{"compound": "tetradymite-type Sb2Te2Se", "space_group": "R-3m", "method": "rev-vdW-DF2", "net magnetization [μB per atom]": 0.00}
{"compound": "monoclinic SrCa5O6", "space_group": "C2/m, monoclinic", "method": "r2SCAN+rVV10", "D_calc [g/cm^3]": 3.74, "energy relative to competing phases [meV per atom]": 19, "E_coh [eV/atom]": 5.73}
{"compound": "cubic Sc2Ti2O7", "space_group": "Fd-3m, cubic", "method": "a fit to the RPA's screening (on r2SCAN's bands)", "screening wave vector [Å⁻¹]": 1.44}
{"compound": "tetragonal Fe8Ga", "space_group": "I4/mmm, tetragonal", "system": "j: 1.0, double counting: fixed, bands: r2scan, kelvin: 600", "method": "r2SCAN+DMFT at 600 K with J = 1 eV and a fixed double counting, paramagnetic, with an assumed rate for phonons", "paramagnetic ρ_DMFT(600 K) [micro-ohm cm]": 120, "paramagnetic DMFT Seebeck coefficient at 600 K [μV K⁻¹]": -3}
{"compound": "(0 0 1) orthorhombic Sr2Y2O5 surface", "space_group": "Cmce, orthorhombic", "method": "r2SCAN", "surface energy γ [J/m^2]": 1.10}
{"compound": "Li2NiF4", "space_group": "Imma", "method": "r2SCAN+U", "bulk modulus B0 [GPa]": 69}
{"compound": "rhombohedral CaGe(BO3)2", "space_group": "R-3, rhombohedral", "method": "HSE06", "calculated Eg [eV]": 6.70}
{"compound": "tetragonal Ag2InGaS4", "space_group": "I-4, tetragonal", "method": "r2SCAN", "net magnetization [μB per atom]": 0.00}
{"compound": "BeGaAlTe4", "space_group": "I-4", "method": "r2SCAN", "atomic volume [A^3/atom]": 29.1}
{"compound": "tetragonal TiIr3Al2", "space_group": "P4/mmm, tetragonal", "method": "r2SCAN", "formation energy per atom [eV/atom]": -1.03}
{"compound": "Fe2Ge", "space_group": "P-62m", "system": "(10-11) surface", "method": "r2SCAN", "surface energy γ [J/m^2]": 1.23}
{"compound": "orthorhombic BaYCuS3", "space_group": "Cmcm, orthorhombic", "method": "r2SCANh, of the electrons alone, at long wavelengths", "linear birefringence": 0.142, "refractive index n": 2.382}
{"compound": "(1 1 -1) monoclinic Cu2HgGeTeSe3 surface", "space_group": "Cm, monoclinic", "method": "r2SCAN", "surface energy γ [J/m^2]": 0.37}
{"compound": "Ag2BeSnSe4", "space_group": "I-42m", "method": "r2SCAN+rVV10", "lattice thermal conductivity along the a axis at 300 K from the Boltzmann transport equation with r2SCAN [W/(m·K)]": 1.05, "phonon thermal conductivity along b at 300 K from r²SCAN Boltzmann transport calculations [W/(m·K)]": 1.05, "lattice thermal conductivity κL in the c direction at 300 K from the phonon BTE with the r2SCAN functional [W/(m·K)]": 0.67, "κ-weighted median phonon MFP (r2SCAN, BTE, 300 K) [nm]": 6.4, "direction-averaged phonon thermal conductivity of the isotopically pure crystal at 300 K from the Boltzmann transport equation with r2SCAN [W/(m·K)]": 0.93, "fractional four-phonon contribution to the inverse lifetime of heat-carrying phonons at 300 K from Boltzmann transport theory at the r2SCAN level [%]": 30.0}
{"compound": "monoclinic PrTa3O9", "space_group": "P21/m, monoclinic", "method": "r2SCAN with the gap of HSE06, with independent particles", "film extinction coefficient at 365 nm": 0.00, "thin-film refractive index (n) at λ = 365 nm": 2.28}
{"compound": "(0 2 -1) triclinic Pt4Cu5Al surface", "space_group": "P-1, triclinic", "method": "r2SCAN", "electron work function [eV]": 5.12}
{"compound": "rhombohedral Li8Mg", "space_group": "R-3, rhombohedral", "method": "r2SCAN", "bulk modulus B0 [GPa]": 15}
{"compound": "orthorhombic HgZn2S3", "space_group": "Fdd2, orthorhombic", "method": "r2SCANh", "clamped-ion dielectric permittivity ε(∞)": 5.97, "lowest optical phonon frequency at Γ [cm-1]": 33, "highest zone-centre vibrational frequency including the LO shift [cm-1]": 341}
{"compound": "orthorhombic CsTbZnO3", "space_group": "Cmcm, orthorhombic", "method": "r2SCAN", "remark": "4f moments left out", "net magnetization [μB per atom]": 0.00}
{"compound": "rhombohedral CuGeO3", "space_group": "R-3, rhombohedral", "method": "r2SCAN+U", "net magnetization [μB per atom]": 0.00}
{"compound": "spinel MnGa2O4", "system": "temperature: 300, mass of: Ga, mass: 52.0", "method": "Boltzmann equation in r2SCAN+U, with Ga's mass set to 52", "mean relative phonon linewidth at 300 K (BTE, r2SCAN+U, one element's mass changed) [%]": 1.80, "κC/(κP + κC) at T = 300 K (phonon BTE, r2SCAN+U, mass substitution on one element) [%]": 4.00, "proportion of heat-carrying phonon scattering caused by 4-phonon interactions at 300 K (Peierls-Boltzmann equation, r2SCAN with a Hubbard U correction, one element assigned a different mass) [%]": 3.0, "κ-weighted median phonon MFP at 300 K with mass substitution on one element (Boltzmann transport, r2SCAN with Hubbard U) [nm]": 88.3}
{"compound": "monoclinic Ca3Al2As4", "space_group": "C2/c, monoclinic", "method": "r2SCAN", "net magnetization [μB per atom]": 0.00}
{"compound": "KSn4Se8", "space_group": "R-3m", "method": "r2SCAN+rVV10, at 300 K with vibrations", "vibrationally corrected r²SCAN volume at 300 K [A^3/atom]": 32.52}
{"compound": "tetragonal In2MoO6", "space_group": "P42/mnm, tetragonal", "method": "r2SCAN+rVV10", "net magnetization [μB per atom]": 0.00}